1. bilayer of α-In2Se3-type Ga2S3 (fourfold side down) with its upper layer shifted 1/6 of the cell's long diagonal from AbBcA AcCbA stacking, sites lettered from the bottom, anions in capitals, AbBcA BaAcB is at 1/3: r2SCAN+rVV10 (remark: not checked against measurements) energy relative to AbBcA BaAcB stacking 39.77 meV per unit cell, interlayer spacing between the facing atomic planes 3.436 Å, electrostatic potential step (vacuum above minus below) -3113.9 mV